First-principles data

ωB97M-V//ωB97X-D3(BJ) gives the gas-phase dissociation HfF(NMe2)3⁺ → HfF(NMe2)2 + NMe2⁺ (rearranged) (remark: not checked against measurements) a dissociation energy at 0 K of 2.54 eV.
ωB97M(2) with measured sublimation enthalpies and rev-vdW-DF2's formation energy of the solid predicts that the reaction Ni(iPr-amd)2(g) + 4 SiH3Cl(g) → NiSi2(s) + 2 CH3CH(CH3)NCHCH3(g) + 2 SiCl2(g) + 2 CH3CN(g) + C2H2(g) + 8 H2(g) (iPr-amd: N,N'-diisopropylacetamidinate) (remark: the same calculation in ωB97M-V missed its lab check) has an enthalpy change of the reaction at 298 K of 6.03 eV.